Simulation summary

crystal & space group & case & functional & distance from the Re atom to its nearest neighbour, P (charge +2) [Å] & displacement of the Re atom from the lattice site (charge +2) [Å] & distance from the Re atom to its nearest neighbour, P (charge +1) [Å] & displacement of the Re atom from the lattice site (charge +1) [Å] & distance from the Re atom to its nearest neighbour, P (charge 0) [Å] & displacement of the Re atom from the lattice site (charge 0) [Å] \\
\hline
GaAl3P4 & P-43m & Re(Ga) center, ordered phase of the alloy & HSE & 2.30 & 0.02 & 2.31 & 0.01 & 2.31 & 0.01 \\